Computed values

Calculations on Li5SbO [F-43m] (with the lattice vectors of Li5BiO) with PBEsol yield a lowest q = 0 optical phonon frequency ν_opt (minus sign if imaginary) of -77.41 cm⁻¹.
With PET-OMat-S (machine-learned potential), we obtain for ordered Ge0.5Si0.5O2 [Cmmm] ((001) plane strained biaxially by -1%) a lowest q = 0 optical phonon frequency ν_opt (minus sign if imaginary) of 161.6 cm⁻¹.
Calculations on Hg3S2Se [Imm2] with PBEsol yield a lowest q = 0 optical phonon frequency ν_opt (minus sign if imaginary) of 22.63 cm⁻¹.
With MACE-MPA-0 (machine-learned potential), we obtain for PtCuGa [F-43m] a lowest q = 0 optical phonon frequency ν_opt (minus sign if imaginary) of 105.0 cm⁻¹.
With PBE, we obtain for NiGeAs [F-43m] a lowest q = 0 optical phonon frequency ν_opt (minus sign if imaginary) of 141.0 cm⁻¹.
Calculations on Ga2AlAs3 [Imm2] (uniaxial [010] strain of -0.8%) with PBEsol yield a lowest q = 0 optical phonon frequency ν_opt (minus sign if imaginary) of 73.65 cm⁻¹.
Calculations on Li2TaNbO6 [R-3] with PW91 yield a lowest q = 0 optical phonon frequency ν_opt (minus sign if imaginary) of -98.51 cm⁻¹.
Calculations on hexagonal diamond Si [P63/mmc] with modified Tersoff (force field) yield a lowest q = 0 optical phonon frequency ν_opt (minus sign if imaginary) of 192.6 cm⁻¹.